First-principles data

Q: What does WC give for MgScNO [P4/mmm, no. 123]?
A: The mean atomic volume is 10.5 Å³ per atom.

Task: estimate the PET-OMat-S (machine-learned potential) result for YScGaN3 [P3m1].
Answer: modulus of rigidity (Hill average) 55.36 GPa, Hill Young's modulus E_H 150.2 GPa, C11 313.0 GPa, C12 133.7 GPa, C13 83.25 GPa and C33 343.8 GPa

Q: What does hybrid DFT (HSE06) give for CdSi [Cmcm]?
A: The computed band gap E_g is 0.00 eV.

Q: What does B1WC give for MgPb4S5 [R3m]?
A: The computed band gap E_g is 1.55 eV.

Task: estimate the DD-RSH-CAM result for K5AuI4 [C2/m].
Answer: computed band gap E_g 4.89 eV

Task: estimate the PBEsol+D3 result for Zn5S4Se [R3m].
Answer: electron effective mass 0.16 m_e

Task: estimate the HSEsol result for La4RuCu [Cmmm, no. 65] (on the lattice of La4RuIr).
Answer: DOS within ~0.2 eV of E_F 1.148 states/eV per atom

Task: estimate the DSH result for CaSc2TiO6 [R-3, no. 148] (on the lattice of CaSc2HfO6).
Answer: computed lowest direct bandgap 6.853 eV

Q: What does SevenNet-0 (machine-learned potential) give for ScCd2BiO6 [R3, no. 146]?
A: The mean atomic volume is 13.5 Å³ per atom.

Task: estimate the GW (G0W0@r2SCAN) result for BeMg3Se4 [I-42m, no. 121].
Answer: computed band gap E_g 4.42 eV

Task: estimate the DFT (r2SCAN) result for Pb2HfTiO6 [Cm, no. 8].
Answer: harmonic mean of the directional hole effective masses 1.221 m_e, modulus of rigidity (Hill average) 52.99 GPa, Hill Young's modulus E_H 138.6 GPa, Γ-point frequency of the computational cell's topmost phonon branch 797.2 cm-1, formation energy referenced to the Ima2 phases of PbHfO3 and PbTiO3 3.139 meV per atom and polycrystalline Poisson's ratio ν (Hill average) 0.308

Q: What does rVV10 give for SnSeTe [P-3m1] (-1.5% biaxial strain in the (0001) plane)?
A: The cell parameter a is 4.183 angstrom, the c is 11.53 angstrom, the theoretical density is 6.183 g/cm3, the mean NN distance is 2.964 angstrom, the min. Se–1NN distance is 2.895 angstrom and the maximum first-shell bond length around selenium is 3.359 angstrom.

Task: estimate the rev-vdW-DF2 result for Sc4PAsBi2 [P2/m, no. 10].
Answer: DOS within ~0.2 eV of E_F 0.335 states/eV per atom

Task: estimate the hybrid DFT (HSE06) result for Y2Fe2CSi2 [C2/m, no. 12] (at 6 GPa) (remark: without LO-TO splitting).
Answer: maximum zone-center phonon frequency (no LO-TO splitting) 875 cm-1

Task: estimate the DFT (r2SCAN) result for MgZn2Se2Te [Imm2].
Answer: cell parameter a 4.163 angstrom, b-axis lattice constant 12.64 angstrom, c 5.903 angstrom, theoretical density 4.710 g/cm3 and mean NN distance 2.507 angstrom

Q: What does PET-OMAD-S (machine-learned potential) give for B2 ScAl [Pm-3m, no. 221]?
A: The mean atomic volume is 18.7 Å³ per atom.

Q: What does LAK give for VPd2Au [P4/mmm, no. 123] (on the lattice of VPd2Cu)?
A: The DOS within ~0.2 eV of E_F is 0.787 states/eV per atom and the average Fermi velocity is 3.932 10⁵ m/s.

Task: estimate the HSE12s result for Sr2GaO4 [I4/mmm, no. 139].
Answer: lowest q = 0 optical phonon frequency ν_opt (minus sign if imaginary) 108.7 cm-1

Q: What does DFT (r2SCAN) give for AgAuSn [R-3m, no. 166]?
A: The DOS within ~0.2 eV of E_F is 0.294 states/eV per atom, the Drude plasma energy ħω_p averaged over directions is 5.633 eV, the unscreened plasma energy in the basal plane is 6.108 eV, the c-axis Drude plasma frequency is 4.538 eV, the direction-averaged resistivity scaling figure of merit (ρ_0λ) is 15.25 10⁻¹⁶ Ω m² and the basal-plane ρλ is 13.05 10⁻¹⁶ Ω m².

Q: What does hybrid DFT (HSE06) give for YZnAsO [R-3m, no. 166]?
A: The cell parameter a is 3.957 angstrom, the c is 30.92 angstrom, the theoretical density is 5.826 g/cm3 and the mean NN distance is 2.324 angstrom.

Task: estimate the DFT-PBEsol result for Be3Zn2Te5 [R3m, no. 160].
Answer: lowest q = 0 optical phonon frequency ν_opt (minus sign if imaginary) 34.59 cm-1, relative permittivity ε_r (electronic contribution, averaged over directions) 8.072, mean long-wavelength refractive index 2.841 and optical birefringence (extraordinary minus ordinary) 0.016

Q: What does PET-OMat-S+D3(BJ) (machine-learned potential) give for GaIBr [C2/m, no. 12]?
A: The modulus of rigidity (Hill average) is 5.92 GPa, the Hill Young's modulus E_H is 14.94 GPa, the Γ-point frequency of the computational cell's topmost phonon branch is 288.0 cm-1 and the polycrystalline Poisson's ratio ν (Hill average) is 0.262.

Q: What does hybrid DFT (HSE06) give for MgGa2Te4 [P-42m, no. 111] (remark: doubtful: it includes the strain energy of another functional's geometry)?
A: The E_form is -0.59 eV/atom.

Task: estimate the DFT (LDA) result for Mg2Cd2STe3 [Cm, no. 8] (-2.4% biaxial strain in the (001) plane).
Answer: computed band gap E_g 1.07 eV